{"compound": "C₃Hf₂Zr₂", "space_group": "No. 2", "system": "neutral Zr-on-Hf antisite, 28-atom cell, from the pure elements", "method": "LDA", "remark": "doubtful: it includes the strain energy of another functional's geometry", "defect formation energy [eV]": 0.07}
{"compound": "FePd₆Zn₅", "space_group": "No. 12", "system": "neutral Pd-on-Zn antisite (next to 2 Fe, 8 Pd and 2 Zn), 24-atom cell, from the pure elements", "method": "r2SCAN", "defect formation energy [eV]": 0.45}
{"compound": "CoNi₄Si₁₀", "space_group": "No. 12", "system": "neutral vacant Ni site (site 2 of 2), 45-atom cell, from the pure elements", "method": "HSE06", "remark": "doubtful: it includes the strain energy of another functional's geometry", "defect formation energy [eV]": 2.85}
{"compound": "Pd₃PtSr₂", "space_group": "No. 166", "system": "neutral interstitial H atom, 24-atom cell, from the pure elements", "method": "r²SCAN+D3(BJ)-ATM", "defect formation energy [eV]": 0.04}
{"compound": "Ba3ScTi2O9", "space_group": "P-3m1", "system": "neutral O vacancy (next to 1 Sc and 1 Ti), 30-atom cell, from the pure elements", "method": "MACE-MPA-0 (machine-learned potential)", "defect formation energy [eV]": 0.96}
{"compound": "In2PSb", "space_group": "P1", "system": "neutral In-on-Sb antisite (site 1 of 2), 32-atom cell, from the pure elements", "method": "PBEsol", "defect formation energy [eV]": 1.38}
{"compound": "As₂Nb₅Si", "space_group": "No. 15", "system": "neutral interstitial H atom, 32-atom cell, from the pure elements", "method": "r2SCAN", "defect formation energy [eV]": 0.14}
{"compound": "ScZnIn2", "space_group": "Cmcm", "system": "neutral In vacancy, 32-atom cell, from the pure elements", "method": "r²SCAN+SOC", "remark": "doubtful: it includes the strain energy of another functional's geometry", "defect formation energy [eV]": 1.23}
{"compound": "AsNiZn", "space_group": "No. 129", "system": "neutral Ni self-interstitial, 24-atom cell, from the pure elements", "method": "PET-OMat-S (machine-learned potential)", "defect formation energy [eV]": 0.41}
{"compound": "CuPt₅", "space_group": "No. 123", "system": "neutral interstitial O atom, 24-atom cell, Pt-rich", "method": "r²SCAN+D3(BJ)", "defect formation energy [eV]": 1.71}
{"compound": "TaSn3S8", "space_group": "P-3m1", "system": "neutral S vacancy (site 1 of 4), 36-atom cell, from the pure elements", "method": "PET-OMAD-S (machine-learned potential)", "remark": "doubtful: it includes the strain energy of another functional's geometry", "defect formation energy [eV]": 2.29}
{"compound": "Rb4TlF5", "space_group": "I4", "system": "neutral F vacancy (6-fold site), 40-atom cell, from the pure elements", "method": "WC", "remark": "doubtful: it includes the strain energy of another functional's geometry", "defect formation energy [eV]": 5.73}
{"compound": "AlPt₅Sn", "space_group": "No. 123", "system": "neutral Sn-on-Pt antisite (11-fold site), 28-atom cell, from the pure elements", "method": "HSE06", "remark": "doubtful: it includes the strain energy of another functional's geometry", "defect formation energy [eV]": -0.20}
{"compound": "Hf2Pt3S7Se3", "system": "neutral Pt-on-Hf antisite (next to 1 S and 5 Se) in a sheet, 30-atom cell, from the pure elements", "method": "BEEF-vdW", "remark": "doubtful: it includes the strain energy of another functional's geometry", "defect formation energy [eV]": 3.23}
{"compound": "KTiS2", "space_group": "R3m", "system": "neutral K vacancy, 28-atom cell, from the pure elements", "method": "r2SCAN", "defect formation energy [eV]": 0.71}
{"compound": "ClCsF₂", "space_group": "No. 58", "system": "neutral vacant Cl site, 32-atom cell, from the pure elements", "method": "PBEsol+D3(BJ)", "remark": "doubtful: it includes the strain energy of another functional's geometry", "defect formation energy [eV]": 2.55}
{"compound": "TiWRh3Co3", "space_group": "P-4m2", "system": "neutral Co vacancy (next to 4 Co, 4 Rh and 4 W), 32-atom cell, from the pure elements", "method": "PBEsol", "defect formation energy [eV]": 2.48}
{"compound": "AgF₆Na₂Tl", "space_group": "No. 146", "system": "neutral Tl-on-Na antisite (site 2 of 2), 30-atom cell, from the pure elements", "method": "HSE06", "defect formation energy [eV]": 2.29}
{"compound": "Mg₃RhZn₈", "space_group": "No. 8", "system": "neutral vacant Zn site (site 1 of 4), 36-atom cell, from the pure elements", "method": "PBEsol", "defect formation energy [eV]": 0.35}
{"compound": "AlMo₂N", "space_group": "No. 194", "system": "neutral vacant N site, 32-atom cell, from the pure elements", "method": "MACE-MPA-0 (machine-learned potential)", "defect formation energy [eV]": 0.07}
{"compound": "VTa2NbC4", "space_group": "R3m", "system": "neutral V vacancy, 32-atom cell, from the pure elements", "method": "PBEsol", "defect formation energy [eV]": 4.93}
{"compound": "CNP₂V₄", "space_group": "No. 164", "system": "neutral vacant N site, 32-atom cell, from the pure elements", "method": "HSE06", "remark": "doubtful: it includes the strain energy of another functional's geometry", "defect formation energy [eV]": 1.11}
{"compound": "In3Al2Sb5", "space_group": "I-4m2", "system": "neutral In vacancy (site 1 of 2), 30-atom cell, from the pure elements", "method": "PBEsol", "defect formation energy [eV]": 2.18}
{"compound": "CdHg₃S₆Zn₂", "space_group": "No. 8", "system": "neutral Cd-on-Zn antisite (site 1 of 2), 36-atom cell, from the pure elements", "method": "SevenNet-0+D3(BJ) (machine-learned potential)", "defect formation energy [eV]": 0.19}
{"compound": "Cu₃SbTe₄", "space_group": "No. 121", "system": "neutral Cu-on-Sb antisite, 40-atom cell, from the pure elements", "method": "MACE-MPA-0 (machine-learned potential)", "defect formation energy [eV]": 0.43}
{"compound": "As₄Ca₂CoNi₃", "space_group": "No. 115", "system": "neutral Ni self-interstitial, 30-atom cell, from the pure elements", "method": "PBEsol", "defect formation energy [eV]": 1.44}
{"compound": "AsGa₃Sb₂", "space_group": "No. 25", "system": "neutral vacant Ga site (site 3 of 4), 24-atom cell, from the pure elements", "method": "OFR2", "remark": "doubtful: it includes the strain energy of another functional's geometry", "defect formation energy [eV]": 2.60}
{"compound": "Ag₄AuPd", "space_group": "No. 12", "system": "neutral Au-on-Pd antisite, 36-atom cell, from the pure elements", "method": "r2SCAN", "defect formation energy [eV]": 0.20}
{"compound": "ordered In₀.₅Al₀.₅As₀.₂₅Sb₀.₇₅", "space_group": "No. 1", "system": "neutral vacant Al site (next to 2 As and 2 Sb), 32-atom cell, from the pure elements", "method": "HSE06", "remark": "doubtful: it includes the strain energy of another functional's geometry", "defect formation energy [eV]": 3.67}
{"compound": "Ni₄PtZr", "space_group": "No. 216", "system": "neutral vacant Ni site, 24-atom cell, from the pure elements", "method": "PBEsol", "defect formation energy [eV]": 1.62}
{"compound": "CGe₄Si₅", "space_group": "No. 82", "system": "neutral vacant C site, 40-atom cell, from the pure elements", "method": "LDA", "remark": "doubtful: it includes the strain energy of another functional's geometry", "defect formation energy [eV]": 2.01}
{"compound": "Mn2RuC6N6", "space_group": "P-31m", "system": "neutral N vacancy, 30-atom cell, from the pure elements", "method": "r2SCAN", "remark": "doubtful", "defect formation energy [eV]": 4.52}